1. amorphous SiO2 with 4.1 OH per nm², carrying the product of Ru(chd)(CO)3 → Ru(chd)(CO)2* + CO, reaction Ru(chd)(CO)2* + H2 → Ru(chd)(CO)(H2)* + CO (with the co-reactant's H-H bond parted), 1.45 nm² cell: r2SCAN+rVV10 (remark: one patch of a glass that a learned potential made; the precursor's own reaction is doubtful; the slab has a lower form) d$_{TS}$(Ru–H) of the bond formed in the reaction 1.55 Å, d$_{TS}$(Ru–C) of the bond cleaved in the reaction 2.77 Å, lower bound on ν$_{imag}$ of the transition state 122 cm^-1